Simulation summary

compound  symmetry  theory  result  lab value
H5As3O10  P-1  r2SCAN+SOC  r2SCAN band gap with spin-orbit coupling 4.22 eV  -
Cu2MgMn3O8  P4332  r2SCAN+U  volume magnetization μ_0M 0.73 T  CuMg0.5Mn1.5O4 (alloy, spinel, Fd-3m): saturation moment per atom 0.399 μB (4.2 K, treated at 900 C in O2, furnace cooled)